Task: estimate the Boltzmann transport with scattering in proportion to the density of states (r²SCAN's bands fitted to HSE06's, with spin-orbit coupling) result for BaAgTeCl (No. 129) (temperature: 300, bands: hse06, doping: 19).
Answer: thermoelectric power for 10¹⁹ electrons/cm³ at 300 K in the DOS scattering model -144 μV/K and Seebeck coefficient α at nh = 10¹⁹ cm⁻³ and T = 300 K with relaxation time τ ∝ 1/DOS 208 μV/K